Cd2I3Cl, sheet by r²SCAN => lattice parameter a 8.353 angstrom, average nearest-neighbor distance 2.882 angstrom, thickness t measured between outermost atomic centres 3.525 angstrom, I–neighbour distance averaged over the 3 closest atoms 2.987 angstrom
Fe2Ni3, (100) film, film thickness ~7 Å, {211}-oriented with respect to the parent cubic axes, Pd in place of the outermost Fe by GGA-PBE => magnetic moment per atom 1.03 Bohr magnetons per atom
Sn2Ge3 (Cm) by r²SCAN => near-Fermi-level density of states (DOS, window half-width ≈ 0.4 eV) 0.043 states/eV per atom
hexagonal diamond elemental tin (0001) surface, 7.6 Å thick hydrogen-passivated film by vdW-DF-C09 => E_vac − E_VBM 4.66 eV
Y2ScGaN4 (Cm) by rev-vdW-DF2 => calculated smallest direct gap 1.309 eV
orthorhombic nickel monosilicide (001) surface (Pnma), d_slab = 8.4 Å by LDA => workfunction 4.53 eV [measured: NiSi (Pnma): work function = 4.82 eV]
LiNbO3, (10-11) film, about 9 Å thick, with Se for the outermost O by LDA => electron affinity (EA) 4.82 eV
Mg2ZnO3 (001) surface (Immm), d_slab = 13.6 Å by PBE+D3(BJ) => electron affinity (EA) 2.95 eV
Na3Ag2Cl5 (Immm) by r²SCAN => formation energy per atom -1.51 eV/atom
ZrTiH2 (Pmmm), neutral Zr on the Ti site (ZrTi), 32-atom cell, chemical potentials of the pure elements by rev-vdW-DF2 (remark: doubtful: it includes the strain energy of another functional's geometry) => E_form 0.06 eV
VCoCu (Imm2), (010) surface, 10.5 Å film by GGA-PBEsol => average nearest-neighbor distance 2.434 angstrom, slab thickness between the outermost nuclei 8.954 angstrom, minimum distance between any two atoms 2.375 angstrom
Si2CGe (Pmm2), substitutional P impurity at the Si site (PSi) (next to 4 Ge), dopant: P, 6.25% by optB88-vdW => near-Fermi-level density of states (DOS, window half-width ≈ 0.4 eV) 0.159 states/eV per atom
SnPt2Se6 (C2/m) by vdW-DF-cx (remark: doubtful: the average over energy may be far from the value at the Fermi level itself, and can even change the other way) => near-Fermi-level density of states (DOS, window half-width ≈ 0.4 eV) 0.067 states/eV per atom
NaCrSe2 (11-20) surface (R-3m), d_slab = 3.7 Å by GGA-PBE => magnetic moment per atom 0.75 Bohr magnetons per atom
Cs2ClBr (P4/mmm) by HSE06@PBE => calculated bandgap 5.58 eV
YPtSb (yttrium platinum antimonide) (F-43m), (110) facet, d_slab = 4.6 Å by GGA-PBE => surface formation energy 1.06 J m-2